Calculated properties

crystal  symmetry  system  method  remark  result
AlTi2C  P6_3/mmc  vacancy-assisted Cu migration, substituting for Al, as a complex with a vacant Al site  RPBE on r2SCAN geometries  the same calculation in r2SCAN missed its lab check  E_a for diffusion at constant c_v 0.74 eV
monoclinic HfO2  -  H interstitial complexed with a Si atom occupying a Hf lattice site, net charge +1 e  DFT (r2SCAN)  -  q_Bader(O) for one atom 3.2 Å from the defect center -1.29 e; q_Bader(Hf) for one atom 3.3 Å from the defect center 2.63 e; average net Bader charge of 2 hafnium atoms at a distance of 3.4 Å from the defect centre 2.66 e; q_Bader(O) for one atom 3.4 Å from the defect center -1.29 e; q_Bader(Hf) for one atom 3.5 Å from the defect center 2.66 e; q_Bader(Hf) for one atom 3.7 Å from the defect center 2.64 e